{"compound": "monoclinic Zr5Se8", "space_group": "C2/m", "method": "r²SCAN", "atomic volume [Å³/atom]": 24}
{"compound": "triclinic MnIn15Se16S8", "space_group": "P1", "method": "r2SCAN+rVV10", "atomic volume [Å³/atom]": 32}
{"compound": "A15 Mo3Ir", "method": "r²SCAN", "atomic volume [Å³/atom]": 15}
{"compound": "TbSeI", "space_group": "Pmmn", "method": "rev-vdW-DF2", "atomic volume [Å³/atom]": 35}